Compound & Symmetry & System & measured & Theory & Result \\
\hline
CaMgTe2 & R-3m & - & - & DFT-LDA & calculated minimum direct band gap 2.515 eV \\
orthorhombic Mg2GeO4 & Imma & ε_[001] = -1%, uniaxial & Mg2GeO4 (spinel, Fd-3m): optical gap 5.1 eV (film, spectroscopic ellipsometry) & GAM & calculated minimum direct band gap 3.046 eV \\
rhombohedral Al3BAs4 & R3m & - & - & PBE0 & calculated minimum direct band gap 1.883 eV \\
rhombohedral FrYSe2 & R-3m & ε_[11-20] = -0.8%, uniaxial & - & HSE06 hybrid DFT & calculated minimum direct band gap 2.962 eV; ΔE vs. the undeformed cell 0.369 meV per atom; axial stress under uniaxial loading (tensile positive) -0.437 GPa \\